formula; symmetry; case; experiment; theory; remark; result
hexagonal close-packed ruthenium metal (101̄0) surface; -; film 9.4 angstroms in thickness; -; DFT (PBE); -; surface formation energy 2.99 J m⁻²
SiSSe; -; Bi substituting for Se in a sheet, 1 in 12; -; PET-OMat-S (machine-learned potential); -; substitution energy E_sub 2.18 eV
CoAu; P4/mmm; -; -; DFT (PBEsol); doubtful: it includes the strain energy of another functional's geometry; formation energy 0.29 eV per atom
SbNbSe₄; -; freestanding sheet, biaxial strain ε∥ = +3%; -; r2SCAN meta-GGA; -; density of states within about 0.4 eV of the Fermi energy 0.230 states/eV per atom
magnesium metastannate (0 0 1) surface; C2/m; film 18.1 angstroms in thickness; -; DFT (PBEsol); -; valence band maximum below the vacuum level 7.09 eV
ilmenite-type MnNiO₃; -; Mg_Mn, x_Mg = 12.5%; -; PBEsol+U; not the ground state; "net magnetic moment of the simulation cell (spin only) 35 μB; maximum site-projected spin moment 3.180 μB"
Zn₃S₂Se; Imm2; -; -; DFT (PBEsol); -; "unit cell dimension a 3.850 Å; cell length b 11.55 Å; unit-cell edge length c 5.441 Å; density 4.655 g/cm³; average nearest-neighbor distance 2.336 Å; smallest interatomic separation 2.319 Å"
In₃GaO₆; R3; neutral V_In (site 1 of 3), pure-element reservoirs, 40-atom supercell; -; SevenNet-l3i5 (machine-learned potential); -; defect formation energy 7.87 eV
AlIn₃N₄; P4̄3m; -; -; PET-OMat-S (machine-learned potential); -; "highest phonon frequency at q = 0 for the cell used in the calculation 618.3 1/cm; mixing enthalpy with respect to F4̄3m AlN and F4̄3m InN 37.23 meV atom⁻¹"
zinc-blende gallium(III) phosphide (1 1 0) surface; F4̄3m; film 3.8 angstroms in thickness; surface energy = 1.9 J/m² (zinc-blende, (110) face); PET-MAD-S 1.6+D3(BJ) (machine-learned potential); -; surface formation energy 0.86 J m⁻²
InGaBi2; -; (001) film, about 15 Å thick; -; DFT (PBEsol); doubtful; density of states within about 0.2 eV of the Fermi energy 0.361 states/eV per atom
Cd₃Zn₂S₃Se₂ (112̄0) surface; R3m; film 8.1 angstroms in thickness; -; DFT-LDA; doubtful: it includes the strain energy of another functional's geometry; surface formation energy 0.56 J m⁻²
titanium monosilicide; Cmmm; Zr_Ti, x_Zr = 25%; -; DFT-LDA; -; density of states within about 0.4 eV of the Fermi energy 0.575 states/eV per atom
Ge₃Si; Cm; neutral V_Si (site 1 of 3), supercell size: 36 atoms; -; DFT (PBEsol); -; "average outward relaxation of the first-neighbor shell around the defect -0.323 Å; maximum host-atom displacement 0.339 Å"
BaAl₂Si₂ (0 1 0) surface; Pnma; film 8.5 angstroms in thickness; -; revPBE; doubtful: it includes the strain energy of another functional's geometry; surface formation energy 0.75 J m⁻²
rock-salt tin(II) telluride (1 1 0) surface; -; film 4.5 angstroms in thickness; SnTe (cubic, Fm-3m): electron affinity = 4.5 eV (298 K); HSE06 hybrid DFT; -; electron affinity 3.54 eV
SnSi₃C₄; P4̄3m; -; -; AM05; -; calculated band-gap energy 1.69 eV
NaPt₃B; P6/mmm; -; -; DFT (PBE); -; density of states within about 0.4 eV of the Fermi energy 0.290 states/eV per atom
α-PbO2-type titania; -; neutral V_Ti, supercell size: 24 atoms; -; DFT (PBEsol); -; "net magnetic moment of the simulation cell (spin only) 4 μB; maximum site-projected spin moment 0.395 μB"
WSSe; Cm; neutral W vacancy (next to 1 S and 5 Se), 24-atom cell; -; DFT-LDA; -; calculated gap between the highest occupied and lowest unoccupied levels 0.000 eV
MnSbSe2I; C2/m; -; -; r2SCAN0; -; "calculated largest energy gap near the Fermi level 2.780 eV; calculated gap between the highest occupied and lowest unoccupied levels 2.780 eV; maximum site-projected spin moment 4.594 μB"
rh-indium(III) oxide (0001) surface; -; film 7.3 angstroms in thickness; In2O3 (Ia-3): ionisation energy = 8.15 eV; HSE06@PBE; -; valence band maximum below the vacuum level 7.88 eV
palladium(II) selenide (112̄0) surface; P6₃/mmc; film 3.9 angstroms in thickness; -; DFT (PBE); -; surface formation energy 0.36 J m⁻²
ScGaAlInO₆; R3; -; -; DFT-LDA; -; conduction-band effective mass 0.37 m0